amorphous HfO2 surface at a coverage of 6.7 OH per nm², O atom (bonded to Mo) of intact adsorbed MoOCl4, coverage 0.84 per nm² by r2SCAN on r2SCAN+rVV10 geometries (remark: one small patch, and a learned potential made the glass; at best metastable, as a reacted form is lower; a bond of the surface opens) -> O Bader charge (ground state) -0.73 e
H-covered Si(001)-2×1 with unrebonded SB steps, reaction Si3H8(g) + H* → Si2H5* + SiH4(g) (exchange with a surface group; the molecule's Si atom gives one of its own H atoms to the leaving group, and takes the surface's) at a surface Si atom at a step's edge, 4.73 nm² cell by ωB97M-V//r2SCAN+rVV10 with a CCSD(T) cluster correction (remark: not checked against measurements) -> E_ads of the unreacted molecule (negative = bound) -0.49 eV, reaction energy ΔE, separated reactants → separated products -0.32 eV, E_rxn with the gaseous product still adsorbed, relative to the separated reactants -0.53 eV, desorption energy E_des (gaseous product) 0.22 eV
gaseous TiF2(NH2), name: amidodifluorotitanium by ωB97X-D3(BJ) -> E_ZPE 0.788 eV, harmonic wavenumber of the lowest-frequency vibration 127 1/cm, maximum harmonic wavenumber ν̃_max 3658 1/cm
Ru(0001) bearing 1.0 terrace F per nm², etch step *RuF5 + *F → RuF6(g) (the Ru is an adatom, and takes F from the terrace), 1.01 nm² cell by RPBE//r2SCAN+rVV10 (remark: not checked against measurements) -> ΔE_rxn with the product adsorbed in its lowest-energy form found 0.75 eV
H3O⁺-assisted hydrolysis of Si(OH)2F–OSiH3 (a cluster mimicking SiO2) at the Si–O bond in water, 4 further explicit waters, etchant at 1 mol/L, associative path by ωB97M-V/SMD//B3LYP-D4 (remark: this method missed its lab check; in ωB97M-V/SMD it lies below a neighboring minimum, so is no barrier from that side; probably too high, as the hydronium must stay beside the bond) -> free energy of the hydrogen-transfer transition state TS2 with respect to the isolated reactants at 25 °C 60.7 kJ mol⁻¹
clean GaN(10-10) surface, O atom (in ClMoO2; bonded to Mo) of the adsorbed product of the step MoO2Cl2 → MoO2Cl* + Cl*, coverage 1.01 per nm² by r2SCAN on r2SCAN+rVV10 geometries (remark: the product may have lower forms; less sure, as electrons probably drifted into a level that the hole pulls down) -> Q_Bader of O (final state, incl. core-hole charge) -0.48 e, Bader electrons gained by the adsorbate upon core-hole creation (overestimates the charge transfer) 0.55
hydrogen ad-atom on a single freestanding sheet of 2H-phase WS2 by dielectric-dependent range-separated hybrid r2SCAN (remark: the same atoms are lower as another defect; such values missed their lab check) -> (+1/0) charge transition level above the VBM 1.52 eV, donor ionization energy (+1/0) 1.41 eV, CTL (+1/0) w.r.t. vacuum -4.91 eV
clean p(2×2)-reconstructed Ge(100) surface with asymmetric dimers, methylsilane adsorbed, 1.28 nm² cell by transition-state theory on optB88-vdW//r2SCAN+rVV10 (remark: not checked against measurements) -> Arrhenius activation energy of molecular desorption at 250 °C 0.39 eV, log10[k_des,mol (s⁻¹)] at 150 °C 10.8, log10[k_des,mol (s⁻¹)] at 250 °C 11.7, log10[k_des,mol (s⁻¹)] at 350 °C 12.3, log10[k_des,mol (s⁻¹)] at 450 °C 12.7
amorphous gallium-zinc oxide (5:1 Ga:Zn), Ga atom (bonded to 4 O at 1.83 to 1.86 Å) (the lower in coupling of 2 such), defect-free, quenched sample 2 by HSE06 on r2SCAN geometries (remark: such values missed their lab check; a learned potential made the glass) -> ⁷¹Ga quadrupolar coupling constant C_Q 9.7 MHz
interstitial H in loosely packed, low-density amorphous InGaZnO4 (5.53 g/cm³), charge +1, as a hydroxyl whose O is bonded to Zn at 1.96 Å, Zn at 2.11 Å, In at 2.26 Å, with the next O 2.0 Å from H by r²SCAN (remark: a learned potential made the glass; this method's wavenumbers just missed their lab check) -> ω(O-H), harmonic stretch 3609 1/cm, bond length d(O-H) 0.974 Å, net charge on H by Bader partitioning 0.60 e
an O vacancy holding one H in amorphous In-Ga oxide (In:Ga = 1:5), mean over sites, Fermi level at the conduction band minimum, against ½O2 and ½H2 by DD-PBE0 (remark: a learned potential made the glass; not checked against measurements; some of its traps are shallow in r2SCAN, and may ionise in a larger cell) -> formation energy in charge state -1 4.11 eV
ZrO2 (Pca2₁), (101) film at +1% biaxial strain, single domain, axis 1 the long one and 3 along the polarization as counted from fluorite by r²SCAN (remark: not checked against measurements) -> C11 325 GPa, C22 388 GPa, C33 378 GPa, C23 122 GPa, C13 92 GPa, C12 117 GPa
wurtzite ZnO with Mg on 16.7% of the cation sites, (0001) film at +2% biaxial strain, one quasi-random Zn40Mg8O48 cell by r2SCAN+rVV10 (remark: not checked against measurements) -> thickness-extensional coupling factor squared, k_t² 18.1 %
a-InGaZnO (In:Ga:Zn = 3:1:2), Ga atom (bonded to 4 O; 3.87 Å from the defect) at an O vacancy holding one H (charge +1; as H on metal; the missing O was bonded to 4 In; nearest metals In at 2.1 Å, In at 2.3 Å, In at 2.3 Å, In at 2.5 Å and Ga at 3.5 Å) by r²SCAN (remark: not checked against measurements; a learned potential made the glass; without the cell's charged background, about 0.2 eV higher per unit of positive charge; with the core hole its sign may differ) -> initial-state Ga 1s core-level shift (CLS) from the mean Ga binding energy in the defect-free film -0.13 eV, ΔEB(Ga 1s, initial state) with respect to the same site in the defect-free cell 0.07 eV
gaseous GaMe2(vinyl), name: dimethyl(vinyl)gallium by ωB97X-D3(BJ) -> distance from the Ga centre to the nearest ligand C atom 1.959 Å, maximum centre-to-ligand Ga–C distance 1.970 Å, smallest angle between two Ga–C bonds at the same Ga atom 119 degrees, widest angle at gallium between two Ga–C bonds 121 degrees
gas-phase dissociation GaMe2Br⁻ → GaMeBr⁻ + CH3 by ωB97M-V//ωB97X-D3(BJ) (remark: not checked against measurements) -> dissociation energy at 0 K 1.67 eV
surface reaction Al(N(CH3)2)I2(ads) → Al(N(CH3)2)I(ads) + I(ads) on aluminum-terminated Al3Ti(110) by harmonic transition-state theory on optB88-vdW//rev-vdW-DF2 (remark: the same calculation in rev-vdW-DF2 missed its lab check on barriers) -> log10 of the forward rate constant in s⁻¹ at 200 °C 11.7, log10 of the forward rate constant in s⁻¹ at 300 °C 11.8, log10 of the forward rate constant in s⁻¹ at 400 °C 11.9, lg(k_rev/s⁻¹) at 300 °C, site-normalised, unit coverages 11.7, log₁₀ of the surface reaction probability per collision from the gas phase at 300 °C 0.0
YPdZn (P-62m), r2SCAN structure by PBEsol + Boltzmann transport with a constant mean free path (remark: the same calculation in r2SCAN missed its lab check; a component's sign depends on the scattering that is assumed; so anisotropic that a polycrystal's value can lie far from the mean) -> ordinary Hall coefficient R0 at 295 K in a weak field parallel to a (negative for electron-like carriers) -2.19 ×10⁻¹⁰ m³/C, ordinary Hall coefficient R0 in the low-field limit (T = 295 K, H ∥ c, negative for electrons) 1.04 ×10⁻¹⁰ m³/C, low-field ordinary Hall constant at 295 K, averaged over field directions (positive if hole-like) -1.12 ×10⁻¹⁰ m³/C
the reaction H2O* → OH* + H* on Al/Ir-terminated IrAl(110) by rev-vdW-DF2 -> O-H bond length in the transition state (breaking bond) 1.34 Å, rigid-slab imaginary frequency at the first-order saddle point, given as a positive number 1118 1/cm, transition-state net Bader charge of the adsorbate -0.44 e, zero-point energy correction to the forward activation energy -0.18 eV
Os (P63/mmc), free-standing 0.47 nm thick (10-10) film, 4 atomic layers, both faces Os-terminated and cut 0.79 Å above the next layer, 300 K, current along [1-210] by PBEsol + non-self-consistent spin-orbit coupling on rescaled r2SCAN geometries (remark: not checked against measurements) -> width-normalised Sharvin conductance GSh/W 7.85 G₀/nm, area-normalized ballistic conductance 1.29 ×10¹⁵ S/m², specific ballistic conductance (G/A) divided by its bulk value 1.14, (σ/τ)/(σ/τ)_bulk at equal constant τ 0.723
bare molybdenum(110), reaction Ru(EtCp)2 → Ru(EtCp)* + EtCp* (Ru(EtCp)2 = bis(ethylcyclopentadienyl)ruthenium) at a full inhibitor layer of butanal (bound by butanal → C4H7O* + ½ H2; 5.9 per nm²), less one molecule per cell,, 1.54 nm² cell, gas at 10 Pa by transition-state theory on optB88-vdW//r2SCAN+rVV10 (remark: not checked against measurements; from a constrained structure, not a true saddle; the inhibitors move aside, over an unknown barrier; with estimated vibrations) -> log10[k(250 °C)/s⁻¹] for the adsorbed precursor state reacting -52.8
Al3Ni2 (P-3m1), aluminum vacancy, the 2d Al site by RPBE + defect scattering theory (remark: not checked against measurements) -> Tr(Δρ0)/(3c) (c → 0) 14.8 μΩ cm per at.%
an O vacancy near the interface of amorphous HfO2 on amorphous InGaZn4O7, 0.2 Å into the amorphous HfO2 from interface 1, total charge 0, reaction: the O vacancy + H2 → 2 H on its cations by r²SCAN (remark: one path at one site in one model; not checked against measurements) -> ΔE = E_final − E_initial -1.54 eV
4H-SiC, beryllium atom occupying a carbon lattice site, on the quasi-cubic site of C, net spin 2 μB at charge 0 and 1 μB at charge -1 by HISS (remark: the same atoms are lower as another defect; the spin is unsure; such values missed their lab check) -> structural relaxation energy of the q = 0 state from the atomic positions of the q = -1 state 0.47 eV, Huang–Rhys factor for lattice relaxation after the charge-state change -1 → 0, evaluated in charge state 0 7.3, effective phonon frequency ħΩ for charge state 0 in the 0/-1 configuration coordinate diagram 58 meV, structural relaxation energy of the q = -1 state from the atomic positions of the q = 0 state 0.48 eV, Huang–Rhys factor for lattice relaxation after the charge-state change 0 → -1, evaluated in charge state -1 7.2, effective phonon frequency ħΩ for charge state -1 in the 0/-1 configuration coordinate diagram 61 meV